DFT results

vdW-DF-C09 gives Ge1 Hf1 O8 Ti1 Zr1 (Pm) (remark: doubtful: it includes the strain energy of another functional's geometry) an E_f of -3.10 eV atom⁻¹. r²SCAN gives the (11-20) Al3 In1 N4 surface (P3m1) (8.0 Å film) a surface energy per unit area of 1.85 J m-2. SevenNet-l3i5 (machine-learned potential) gives Ge1 N4 Si1 Sn1 (P21/m) an E_f of -0.25 eV atom⁻¹. PW91 predicts that Se1 Te1 Zr1 (P3m1) has a computed bandgap of 0.00 eV. GGA-PBEsol predicts that Ge1 Si10 Sn1 (Cm) has an isotropic shear modulus μ (Hill approximation) of 52.37 GPa, a Young's modulus (Voigt–Reuss–Hill average) of 130.3 GPa, a Poisson's ratio (Voigt–Reuss–Hill average) of 0.244 and a Vickers hardness (empirical model) of 7.908 GPa. Experimentally, Co (Fm-3m) has a saturation moment per atom of 1.7 μB (fcc, approximate value). RPBE predicts that Co (Fm-3m) has a magnetic moment per atom of 1.60 μ_B/atom. BLYP gives neutral Vac(Sc) in Al1 N2 Sc1 (P3m1) (36-atom cell, from the pure elements) (remark: doubtful: it includes the strain energy of another functional's geometry) an energy of formation of 9.32 eV. r²SCAN gives Ta3NbW4 (Pmmm) an average volume per atom of 16.9 Å3/atom.